c-boron arsenide, (1 1 0) surface, 11.8 Å film by LAK => ionisation energy 5.40 eV
magnesium cyanamide (Pnma, orthorhombic), (0 1 0) surface, 6.5 Å film by r²SCAN+rVV10 => ionisation energy 5.98 eV
ordered Hg0.5Mg0.5Te (R3m, rhombohedral), (11-20) surface, 9.2 Å film by revTPSS => ionisation energy 5.43 eV
Sr2RuH6 (strontium ruthenium hydride) (Fm-3m, cubic), (1 1 0) surface, 10.6 Å film by r²SCAN+SOC => ionisation energy 3.95 eV
ordered TlBr0.8I0.2 (I4/mmm, tetragonal), (1 1 0) surface, 10.0 Å film by HSE06 => ionisation energy 5.66 eV
boron monoselenide (R3m, rhombohedral), free-standing 2D crystal, 2 layers by rVV10 => ionisation energy 5.54 eV
lithium orthotantalate (C2/m, monoclinic), (0 1 0) surface, 7.6 Å film by r²SCAN+D3(BJ)-ATM => ionisation energy 7.04 eV
Mg6S5Se (C2/m, monoclinic), (0 1 0) surface, 5.5 Å film by HSE06 => ionisation energy 5.18 eV
Si2Te2I (P-1, triclinic), free-standing 2D crystal, 2 layers by r²SCAN+D3(BJ) => ionisation energy 5.04 eV
ordered CaS0.8Se0.2 (C2/m, monoclinic), (1 1 0) surface, 7.6 Å film by LDA => ionisation energy 4.81 eV
SrNiTeO6 (P312), (11-20) surface, 10.0 Å film by HSE06 (remark: doubtful: the cells may be in different spin or electronic states, so their differences needn't come from the stated change) => ionisation energy 7.40 eV
ordered GaP0.4Sb0.6 (Imm2, orthorhombic), (1 0 0) surface, 8.3 Å film by LDA => ionisation energy 5.07 eV
WSSe (Pnma), sheet, 2 layers by rev-vdW-DF2 => ionisation energy 5.20 eV
In3Al2N4As (R3m, rhombohedral), (11-20) surface, 5.3 Å film by SCAN+rVV10 => ionisation energy 5.09 eV
CaAlSiN3 (P21), (100) surface, 4.9 Å film by N12-SX => ionisation energy 3.74 eV
ordered Cd0.5Hg0.5Se (Cm, monoclinic), (0 1 0) surface, 6.5 Å film by PBEsol => ionisation energy 5.43 eV
monoclinic Ba2BiSbO6, (0 1 0) surface, 9.0 Å film by r2SCAN => ionisation energy 4.90 eV
Cu2AlBS4 (I-4, tetragonal), (1 0 0) surface, 5.1 Å film by PBEsol (remark: doubtful: the cells may differ in a second way, such as a distortion that only some of them made, so their differences needn't come from the stated change) => ionisation energy 5.33 eV
ordered Mg0.5Hg0.5I (R-3m, rhombohedral), (11-20) surface, 10.2 Å film by sX-LDA => ionisation energy 5.66 eV
ordered MoSSe0.5Te0.5 (Pm, monoclinic), free-standing 2D crystal, 2 layers by HSE06+D3(BJ) (remark: doubtful) => ionisation energy 4.81 eV
Fr2HgF2Cl2 (I4/mmm), (100) surface, 12.4 Å film by HISS => ionisation energy 6.87 eV
Pb3SnSe4 (lead tin selenide) (I4/mmm, tetragonal), (1 0 0) surface, 15.2 Å film by HSE06 => ionisation energy 4.30 eV
BeZn2Te3 (beryllium zinc telluride) (Imm2, orthorhombic), (1 0 0) surface, 10.4 Å film by HSE06 => ionisation energy 5.72 eV
Mg2AgAlS4 (magnesium silver aluminum sulfide) (I-42m, tetragonal), (1 0 0) surface, 5.7 Å film by HSE06 => ionisation energy 6.77 eV
CsSnS3, (110) film, about 7 Å thick, with Se for the outermost S by PBEsol => ionisation energy 5.09 eV
ordered Ga0.2Al0.8Sb (I-4m2, tetragonal), (1 0 0) surface, 6.5 Å film by HSE03 => ionisation energy 5.13 eV
YBO2Se (Cmc21, orthorhombic), (1 0 0) surface, 11.2 Å film by vdW-DF => ionisation energy 5.22 eV
Cu2HfSe3 (copper hafnium selenide) (C2/m, monoclinic), (1 1 0) surface, 11.2 Å film by HLE16 => ionisation energy 6.82 eV
TeO2 (Fdd2), (100) surface, 9.7 Å film by PBEsol => ionisation energy 6.29 eV
Zn6S5Te (C2, monoclinic), (1 0 0) surface, 5.8 Å film by HSE06 => ionisation energy 6.15 eV
SrMnZrN3 (strontium manganese zirconium nitride), (110) slab, about 9 Å thick (on the ordered crystal's own axes), with Pb for the outermost Sr by HISS (remark: doubtful) => ionisation energy 3.81 eV
ZnBi2F12, sheet by PBEsol => ionisation energy 10.50 eV